Computed values

| Compound | Symmetry | Method | Result |
|---|---|---|---|
| orthorhombic YFeSn3 | #65 | DFT (r2SCAN) | EFG V_zz (Y) 2.29 ×10²¹ V/m²; quadrupole asymmetry parameter for yttrium 0.33; EFG V_zz (Fe) 1.93 ×10²¹ V/m²; quadrupole asymmetry parameter for iron 0.19 |
| orthorhombic Sc5Sb4Te | #71 | r2SCAN+rVV10 | EFG V_zz (Te) -2.42 ×10²¹ V/m²; quadrupole asymmetry parameter for tellurium 0.25 |
| monoclinic La8RuRh2 | #12 | DFT (r2SCAN) | EFG V_zz (Ru) -5.95 ×10²¹ V/m²; quadrupole asymmetry parameter for ruthenium 0.59; magnitude of C_Q(Ru) 66.1 MHz; highest NQR transition frequency for Ru 18.7 MHz; EFG V_zz (Rh) -8.25 ×10²¹ V/m²; quadrupole asymmetry parameter for rhodium 0.37 |
| TiRh4Ir | Cmmm | DFT (r2SCAN) | EFG V_zz (Ti) 0.62 ×10²¹ V/m²; quadrupole asymmetry parameter for titanium 0.34; magnitude of C_Q(Ti) 3.69 MHz; highest NQR transition frequency for Ti 0.781 MHz |